DFT results

α-phase Ga2O3 (space group R-3c) with 6.25% of the Ga atoms replaced by W (2.6×10²¹ cm⁻³), regularly spaced neutral dopants, constrained to the pristine r2SCAN cell, no SO coupling by LAK on r2SCAN geometries (remark: not checked against measurements) -> mean energy of the minority-spin W d level in the conduction band (above the valence band edge) 6.76 eV, bottom of the minority-spin W d level in the conduction band (above the valence band edge) 6.43 eV, top of the minority-spin W d level in the conduction band (above the valence band edge) 7.07 eV, filling of the minority-spin W d level in the conduction band 0.0 %, share on W of the minority-spin W d level in the conduction band 65 %
W-doped Zn2SnO4 (P4122) with 3.12% of the Zn sites substituted (7.7×10²⁰ cm⁻³), periodically repeated neutral dopants, site with 6 O neighbors and point symmetry 2, r2SCAN lattice constants of the pristine host, no SOC by TASK on r2SCAN geometries (remark: not checked against measurements) -> mean energy of the minority-spin W d level in the conduction band (above the valence band edge) 6.02 eV, bottom of the minority-spin W d level in the conduction band (above the valence band edge) 5.63 eV, top of the minority-spin W d level in the conduction band (above the valence band edge) 6.39 eV, filling of the minority-spin W d level in the conduction band 0.0 %, share on W of the minority-spin W d level in the conduction band 39 %